First-principles data

- PuCuAcO6 [No. 5]: HSE06 hybrid DFT theoretical band gap Eg 2.55 eV